DFT results

According to r2SCAN meta-GGA, Co3PtN [Pm-3m, #221] has a magnetic moment per atom of 1.12 μB/atom. According to DFT (PBEsol), LiPt2In [P4/mmm, #123] has a magnetic moment per atom of 0.00 μB/atom. At the r2SCAN+rVV10 level, Ge3TeI2Br2 [C2, #5] shows a magnetic moment per atom of 0.00 μB/atom. At the r2SCAN+rVV10 level, NaLi3Pt2 [P-6m2] shows a magnetic moment per atom of 0.00 μB/atom.